First-principles data

formula	system	theory	remark	band center of the minority-spin Nb d impurity band in the conduction band relative to E_VBM [eV]	onset of the minority-spin Nb d-derived conduction-band states above the VBM [eV]	E_top(Nb d, minority spin, in CB) − E_VBM [eV]	filling fraction of the minority-spin Nb d level resonant with the conduction band [%]	minority-spin Nb d conduction-band level weight on Nb [%]
MgZnO2 (Pmc21) with Nb on 6.25% of the Zn sites (1.3×10²¹ cm⁻³)	ordered alloy, periodic array of neutral dopants, at the undoped r2SCAN lattice, no spin-orbit coupling	LAK on r2SCAN geometries	not checked against measurements	5.75	5.47	6.37	0.0	60
substitutionally Nb-doped MgZnO₂ (Pmc21, 12.5% of Zn sites, 2.6×10²¹ cm⁻³)	ordered alloy, neutral dopants (periodic supercell), pristine r2SCAN lattice, site symmetry C_s, spin-orbit coupling excluded	HSE06 on r2SCAN geometries	not checked against measurements; the host is distorted throughout the cell; another form is close in energy, and other methods may prefer it	6.61	6.01	7.09	0.0	65